compound, system, method, remark, ¹⁷O C_Q [MHz]
low-density amorphous structure of InGaZnO4 at 5.24 grams per cubic centimetre, "O atom (bonded to 2 In, 1 Ga and 1 Zn; to 1 In, 1 Ga and 1 Zn without the defect; 2.84 Å from the defect) at interstitial H (charge -1; as H on metal; nearest metals In at 1.7 Å, Ga at 3.1 Å, Ga at 3.5 Å, Zn at 3.7 Å and Ga at 3.7 Å)", HSE06 on r2SCAN geometries, such values missed their lab check; a learned potential made the glass; usually not the lowest form at this charge, -2.89